{"formula": "Li2BaSnSTeSe2", "sg": "Cm", "xc": "HSEsol", "calculated bandgap [eV]": 2.21}
{"formula": "PdHgIn4", "sg": "P4/mmm", "xc": "BEEF-vdW", "calculated bandgap [eV]": 0.00}